First-principles data

Hf2TaO2N3 (space group Cmcm), (100) surface | r2SCAN meta-GGA | γ_surf: 1.2 J m-2
K9Sc6Sb7Se24 (space group C2/m), neutral Sc vacancy defect | r²SCAN+rVV10 | change in total supercell magnetisation on introducing a vacancy: 0.00 μ_B
CaTh3CN3 (space group Pm-3m) | HSEsol | volume per atom: 17 Å³/atom
CaMgAl4O8 (space group P21/m) | HSE06 hybrid DFT | high-frequency dielectric constant: 3.17 | lowest zone-center optical phonon frequency: 120 1/cm | maximum zone-center phonon frequency with LO-TO splitting: 856 1/cm
(VO)2(SO4)2·H2O (space group P-1), (001) surface | r²SCAN+U+rVV10 (remark: may be polar) | γ_surf: 0.7 J m-2
KPbBiTeO6 (space group P2) | r2SCAN meta-GGA | theoretical density: 7.52 g/cc | energy above the convex hull of competing phases: 19 meV atom⁻¹ | E_coh: 3.89 eV per atom
La6GaTe5 (space group P-3m1), (01-12) surface | the study of a molecule's splitting in DFT (r²SCAN, on a path from the gas that only a learned potential relaxed) (remark: on the second side of (01−12)) | r²SCAN barrier height Eb for dissociative chemisorption of gaseous H2: 0 eV
CaTh2Ge2 (space group P4/mbm), (201) surface | r2SCAN meta-GGA | work function: 3.3 eV
Pt2Zr5N4 (space group P-3m1), (01-13) surface | r2SCAN meta-GGA | γ_surf: 1.5 J m-2
ordered Zn2Ge0.5Si0.5O4 (space group F-43m) | r2SCAN meta-GGA | volume per atom: 10 Å³/atom
La6Rh5 (space group Pnnm) | r2SCAN meta-GGA | rigidity modulus: 22 GPa | Young's modulus of elasticity: 59 GPa
Hf6Sn3C4 (space group P63/mmc), (0001) surface | DFT (PBEsol) | γ_surf: 0.8 J m-2
Bi4Nb10WTcO36 (space group P-1) | r2SCAN meta-GGA | max. atomic moment: 1.57 μ_B | magnetization: 0.00 T | energy by which FM order is favored over the best competing order: -25 meV per magnetic atom
Sr6Rh (space group Pnma) | r²SCAN+D3 | K0: 14 GPa
Ti5CuSb3 (space group P63/mcm), face: (0 0 1) | a learned potential, on slabs that it relaxed and DFT didn't | mean surface energy γ of the equilibrium morphology (slabs relaxed by ML force field, not by DFT): 1.56 J m-2 | relative area of the predominant {hkl} family on the equilibrium crystal shape (ECS), from MLIP-optimized slabs without DFT reoptimization: 51 % | equilibrium morphology flatness from MLFF-optimised slabs without DFT re-optimisation: 1 | equilibrium crystal shape (ECS) elongation from MLFF-relaxed slabs without DFT relaxation: 1.08 | Wulff particle sphericity Ψ (surface slabs relaxed by a machine-learning force field, not DFT): 0.94 | A({001})/A_total in the Wulff construction (slabs relaxed by MLIP only, not DFT): 4 %
TbInSe2 (space group R-3m) | r2SCAN meta-GGA | K0: 41 GPa
Ti3SnC2 MAX phase (space group P63/mmc), (0001) surface | r2SCAN meta-GGA | work function: 4.9 eV
Y3SiC (space group Cmcm) | r2SCAN meta-GGA | net magnetic moment μ: 0.2 μB per atom
Ag19Te2 (space group P-4m2) | r²SCAN+rVV10 | ΔHf: 0.0 eV per atom
Sn2BiTe (space group R-3m) | r²SCAN+rVV10 | rigidity modulus: 17 GPa | Young's modulus of elasticity: 46 GPa
Ag2MnSiO4 (space group Pmn21) | r²SCAN+rVV10 | max. atomic moment: 3.98 μ_B | magnetization: 0.00 T | energy by which FM order is favored over the best competing order: -1 meV per magnetic atom
Ni2PtAl3 (space group Cmmm) | r2SCAN meta-GGA | net magnetic moment μ: 0.0 μB per atom
La2CrRuO6 (space group P21/c), (11-1) surface | r2SCAN meta-GGA | γ_surf: 1.6 J m-2
Ca4Sb3 (space group I-43d) | r2SCAN meta-GGA | average vacancy-set energy: 0.87 eV